Computed values

With GGA-PBEsol, we obtain for Mn substituting for Sc at the Σ3 (112)[1-10] symmetric tilt grain boundary in L12 Al3Sc (1.22 solute atoms per nm²) a Mn dopant magnetic moment of 2.22 μB.

With DFT-LDA, we obtain for the MnP-type NiSi (111) twin boundary with Mn in place of Ni (segregant areal density 2.63 nm^-2) a Mn dopant magnetic moment of 1.56 μB.